Computed values

Compound	Symmetry	System	Method	Remark	Result
niobium(IV) selenide (NbSe₂)	P6₃/mmc, #194	W_Nb center (site 1 of 2), 25% W doping	rVV10	-	density of states within about 0.4 eV of the Fermi energy 0.604 states/eV per atom
MgIn₂SeSTe₂	P1, #1	-	PET-OMat-S (machine-learned potential)	-	shear sound speed (polycrystalline) 1.763 km/s; Debye temperature ΘD from the average sound velocity 182.9 K
ordered ZnS₀.₂₅Te₀.₇₅	I4̄2m, #121	-	PBEsol	-	Debye temperature ΘD from the average sound velocity 247.4 K
Ta₄NbW intermetallic	P4/mmm, #123	(101) slab, 9.3-Å-thick slab	r2SCAN	-	average nearest-neighbor distance 2.730 Å; film thickness (nucleus to nucleus) 7.949 Å; minimum nearest-neighbour distance 2.623 Å
TiMoMn₄ intermetallic	F4̄3m, #216	neutral Ti_Mo center, 24-atom supercell	AM05	-	density of states within about 0.4 eV of the Fermi energy 1.448 states/eV per atom
C15 NbCr2	Fd-3m	Mg substituting for Nb, 1 in 8	MACE-MPA-0 (machine-learned potential)	-	substitution energy 0.94 eV
barium palladium gold boride (Ba₂Pd₆AuB)	R3̄m, #166	neutral Pd_Au center, 40-atom supercell	r2SCAN	-	average outward relaxation of the first-neighbor shell around the defect -0.009 Å; maximum displacement of a host atom from its unrelaxed position 0.025 Å
SrRu2Ge2	I4/mmm	(101) surface, 4.0 Å film	PBEsol	-	electron work function 4.58 eV
calcium gallium oxide (CaGa₄O₇)	C2/c, #15	W_Ca center, 1 out of 4	HSE06	doubtful: the moment doesn't fit the electron count, so bands are partly filled on this k-mesh	calculated largest spacing between adjacent energy levels near the Fermi level 2.695 eV; calculated E_LUMO − E_HOMO 0.000 eV; net spin magnetisation per cell 3.25 μ_B; largest local magnetic moment (spin contribution) 1.693 μ_B
Ba2CuGa3Al4	P-4m2	neutral Ga vacancy (5-fold site), 30-atom cell, from the pure elements	PET-OMat-S (machine-learned potential)	-	formation energy E_f 1.52 eV
Ti₅Ni₃ intermetallic	P4/mmm, #123	(110) slab, 10.5-Å-thick slab	PBEsol	-	specific surface energy 2.06 J m-2
Y₃Sc₇ intermetallic	C2/m, #12	(100) slab, 8.3-Å-thick slab	SG4	-	electron work function 3.04 eV